DFT results

Task: estimate the DFT-PBEsol result for rhombohedral Sb3S2 (R-3m).
Answer: E_form -0.1 eV atom⁻¹

Q: What does DFT (LDA) give for monoclinic Ti6InSn (P2_1/m) (superlattice, 2/2 stacking) (remark: doubtful: it includes the strain energy of another functional's geometry)?
A: The E_form is -0.2 eV atom⁻¹.

Task: estimate the DFT-PBEsol result for orthorhombic NdCo2Cd (Pmma) (remark: doubtful: the run may have ended in a false, metastable or unconverged electronic or spin state).
Answer: E_form -0.1 eV atom⁻¹

Task: estimate the DFT-HSE06 result for monoclinic Hg2ZnCdS4 (Cm) (superlattice, 1/1 stacking).
Answer: E_form -0.5 eV atom⁻¹

Task: estimate the DFT-PBEsol result for hexagonal titanium monotelluride (TiTe) (P-6m2).
Answer: E_form -0.7 eV atom⁻¹

Task: estimate the DFT-PBEsol result for hexagonal YPtPdIn (P6_3mc).
Answer: E_form -0.9 eV atom⁻¹

Task: estimate the AM05 result for tetragonal HfZrIn6 (I4mm) (superlattice, 1/1 stacking) (remark: doubtful: it includes the strain energy of another functional's geometry).
Answer: E_form -0.2 eV atom⁻¹

Task: estimate the MS0 result for rhombohedral Hf2InN (R-3m) (remark: doubtful: it includes the strain energy of another functional's geometry).
Answer: E_form -1.0 eV atom⁻¹

Task: estimate the DFT-HSE06 result for orthorhombic Ta2SiGe3 (Amm2).
Answer: E_form -0.3 eV atom⁻¹

Q: What does WC give for Mn2Fe4SnSi (P4/mmm) (1 + 1 superlattice)?
A: The E_form is -0.1 eV atom⁻¹.

Q: What does DFT-PBEsol give for PdPtSi (P4/nmm) (1 + 1 superlattice)?
A: The E_form is -0.7 eV atom⁻¹.

Q: What does RPA@r²SCAN give for hexagonal YGaCO (P6_3mc)?
A: The E_form is -1.6 eV atom⁻¹.